Within G0W0@r2SCAN, PbFCl-type ZrOS (gap: G0W0, wavelength: 193, thickness: 500) is found to have a calculated G₀W₀ quasiparticle gap to which the spectrum is aligned of 1.80 eV.

Sn13O24 (P42/m, #84) (gap: G0W0, wavelength: 589, thickness: 500) was studied in G0W0@r2SCAN, where its calculated G₀W₀ quasiparticle gap to which the spectrum is aligned equals 1.46 eV and its bandgap calculated with G0W0 equals 1.46 eV.

Within G0W0@r2SCAN, wolframite-type InVO4 (P2/c) is found to have a calculated G₀W₀ quasiparticle gap to which the spectrum is aligned of 3.09 eV and a bandgap calculated with G0W0 of 3.09 eV.

Within G0W0@r2SCAN, TaSiO4 (C2/m, #12) is found to have a calculated G₀W₀ quasiparticle gap to which the spectrum is aligned of 1.49 eV and a bandgap calculated with G0W0 of 1.49 eV.

Within G0W0@r2SCAN, AlMoO4 (C2/m, #12) is found to have a calculated G₀W₀ quasiparticle gap to which the spectrum is aligned of 2.30 eV and a bandgap calculated with G0W0 of 2.30 eV.

Experiment gives MgSe (zinc blende, F-43m) a band gap of 4.05 eV (300 K). rock salt MgSe was studied in G0W0@r2SCAN, where its calculated G₀W₀ quasiparticle gap to which the spectrum is aligned equals 3.56 eV and its bandgap calculated with G0W0 equals 3.56 eV.

Within G0W0@r2SCAN, Ta2O3Cl3 (Amm2, #38) (gap: G0W0, wavelength: 428, thickness: 500) is found to have a calculated G₀W₀ quasiparticle gap to which the spectrum is aligned of 2.25 eV.

Mg2Ti3O8 (P-1, #2) (gap: G0W0, wavelength: 589, thickness: 500) was studied in G0W0@r2SCAN, where its calculated G₀W₀ quasiparticle gap to which the spectrum is aligned equals 5.50 eV.

Within G0W0@r2SCAN, Ba2CaZn2As2F4 (I4/mmm) (gap: G0W0, wavelength: 193, thickness: 500) is found to have a calculated G₀W₀ quasiparticle gap to which the spectrum is aligned of 1.62 eV.

Sn23O44 (C2/m, #12) was studied in G0W0@r2SCAN, where its calculated G₀W₀ quasiparticle gap to which the spectrum is aligned equals 1.77 eV and its bandgap calculated with G0W0 equals 1.77 eV.

DyZrNS2 (C2/m, #12) (gap: G0W0, wavelength: 589, thickness: 500) was studied in G0W0@r2SCAN (remark: 4f levels left out), where its calculated G₀W₀ quasiparticle gap to which the spectrum is aligned equals 2.50 eV and its bandgap calculated with G0W0 equals 2.50 eV.

KB3S5 (P1, #1) (gap: G0W0, wavelength: 589, thickness: 500) was studied in G0W0@r2SCAN, where its calculated G₀W₀ quasiparticle gap to which the spectrum is aligned equals 4.37 eV.

Ta2O3Br3 (Amm2, #38) (gap: G0W0, wavelength: 421, thickness: 500) was studied in G0W0@r2SCAN, where its calculated G₀W₀ quasiparticle gap to which the spectrum is aligned equals 2.54 eV.

Zn2Ti3O8 (P-1) (gap: G0W0, wavelength: 589, thickness: 500) was studied in G0W0@r2SCAN, where its calculated G₀W₀ quasiparticle gap to which the spectrum is aligned equals 5.05 eV.

perovskite SrHfS3 (Pnma) (gap: G0W0, wavelength: 248, thickness: 500) was studied in G0W0@r2SCAN, where its calculated G₀W₀ quasiparticle gap to which the spectrum is aligned equals 2.67 eV.

trirutile Cr2MoO6 (gap: G0W0, wavelength: 589, thickness: 500) was studied in G0W0@r2SCAN (remark: by VASP), where its calculated G₀W₀ quasiparticle gap to which the spectrum is aligned equals 1.19 eV.

Within G0W0@r2SCAN, Rb4Re2O9 (P1) (gap: G0W0, wavelength: 470, thickness: 500) is found to have a calculated G₀W₀ quasiparticle gap to which the spectrum is aligned of 5.29 eV.